B2 OsAl(221) surface by DFT (PBEsol) => surface energy γ 2.83 J/m2
YScSe3(021) surface in Cmcm by r2SCAN meta-GGA => surface energy γ 0.53 J/m2
AgAl5S8(110) surface in F-43m by r²SCAN+rVV10 => surface energy γ 0.79 J/m2
FeCo2B(121) surface in Pnma by r2SCAN meta-GGA => surface energy γ 2.68 J/m2